Simulation summary

Crystal; Symmetry; Case; Functional; Remark; Result
TiIn3; I4/mmm; -; r²SCAN; -; energy of formation -0.13 eV per atom
Si13As9; P2/m; (102) slab; r²SCAN; may be polar; surface energy 0.32 J/m²
GaZnGeN3; C2221; -; r²SCAN; -; net moment 0.00 μB per atom
ordered Mg0.125Zn0.875Se; F-43m; -; r2SCAN, without spin-orbit coupling, over all directions; -; mean electron mass 0.14 electron masses